r2SCAN run on W2CoRh (space group P4/mmm) finished: interband ε2 (3 eV) = 25, interband ε2 (5 eV) = 15
r2SCAN run on AuRhSe4 (space group No. 10) finished: interband ε2 (3 eV) = 13, interband ε2 (5 eV) = 5.5
r2SCAN run on LaCoAl (space group No. 14) finished: interband ε2 (3 eV) = 17, interband ε2 (5 eV) = 7.7
r2SCAN run on CuAl3 (space group No. 86) finished: interband ε2 (0.5 eV) = 179, interband ε2 (0.75 eV) = 98, interband ε2 (1 eV) = 75, interband ε2 (1.25 eV) = 63, interband ε2 (1.5 eV) = 54, interband ε2 (2 eV) = 37
r2SCAN run on Hf3In5 (space group Cmmm) finished: interband ε2 (0.5 eV) = 51, interband ε2 (0.75 eV) = 37, interband ε2 (1 eV) = 29, interband ε2 (1.25 eV) = 30, interband ε2 (1.5 eV) = 30, interband ε2 (2 eV) = 23
r2SCAN run on BaCa3Pd8 (space group No. 156) finished: interband ε2 (3 eV) = 11, interband ε2 (5 eV) = 5.4
r²SCAN+rVV10 run on BaCaHgBi2 (space group No. 36) finished: interband ε2 (0.5 eV) = 3.0, interband ε2 (0.75 eV) = 3.0, interband ε2 (1 eV) = 4.4, interband ε2 (1.25 eV) = 5.9, interband ε2 (1.5 eV) = 8.2, interband ε2 (2 eV) = 22
r2SCAN run on SrAu3Sn3 (space group No. 59) finished: interband ε2 (3 eV) = 12, interband ε2 (5 eV) = 4.6
r2SCAN run on Pd2GeSi (space group No. 31) finished: interband ε2 (3 eV) = 14, interband ε2 (5 eV) = 9.1
r2SCAN run on Sr7Pd2Ag2 (space group No. 44) finished: interband ε2 (0.5 eV) = 45, interband ε2 (0.75 eV) = 36, interband ε2 (1 eV) = 33, interband ε2 (1.25 eV) = 27, interband ε2 (1.5 eV) = 17, interband ε2 (2 eV) = 7.4
r2SCAN run on YNiSn (space group No. 189) finished: interband ε2 (3 eV) = 19, interband ε2 (5 eV) = 8.0
r2SCAN run on VRhPt (space group No. 63) finished: interband ε2 (0.5 eV) = 55, interband ε2 (0.75 eV) = 55, interband ε2 (1 eV) = 51, interband ε2 (1.25 eV) = 50, interband ε2 (1.5 eV) = 43, interband ε2 (2 eV) = 45
r2SCAN run on La2RhGe (space group No. 38) finished: interband ε2 (0.5 eV) = 41, interband ε2 (0.75 eV) = 45, interband ε2 (1 eV) = 31, interband ε2 (1.25 eV) = 28, interband ε2 (1.5 eV) = 22, interband ε2 (2 eV) = 19
r2SCAN run on PdPtIn2 (space group No. 225) finished: interband ε2 (3 eV) = 10, interband ε2 (5 eV) = 7.2
r2SCAN run on La6Cu5Ga (space group No. 65) finished: interband ε2 (3 eV) = 8.8, interband ε2 (5 eV) = 7.8
r2SCAN run on Co3Al9Si (space group No. 194) finished: interband ε2 (3 eV) = 20, interband ε2 (5 eV) = 11